Simulation summary

FeCo3Ni12 (space group P4/mmm, No. 123) by EAM (force field) → lowest optical phonon at the zone centre (negative if imaginary) 84.06 cm⁻¹